Computed values

When a sheet of InS is calculated with HSE06@PBE, the computed E_gap is 2.47 eV. We ran r²SCAN on GdB6 (Pm-3m) and found that its bulk modulus K is 179 GPa. Experiment gives it a bulk modulus of 190 GPa (single crystal, 298 K, X-ray compression). We ran GGA-PBEsol on a sheet of MoWSe3Te (uniaxial ε = +1.5% along the shortest lattice translation) and found that its lattice parameter along the a axis is 3.371 Å, its unit-cell edge length b is 5.729 Å, its mean nearest-neighbour distance is 2.547 Å, its thickness d from the bottommost to the topmost atom is 3.530 Å, its distance from molybdenum to the closest atom in its first coordination shell is 2.513 Å and its distance from Mo to its farthest first-shell neighbor is 2.696 Å. When CaF2-type NiSi2 ((111) in-plane biaxial strain of +2%, no out-of-plane cell relaxation) is calculated with GGA-PBE, the mean nearest-neighbour distance is 2.373 Å, the distance from nickel to the closest atom in its first coordination shell is 2.373 Å and the distance from Ni to its farthest first-shell neighbor is 2.394 Å.